formula & symmetry & functional & computed bandgap energy [eV] \\
\hline
HfTaGaC & P-3m1 & OFR2 & 0.00 \\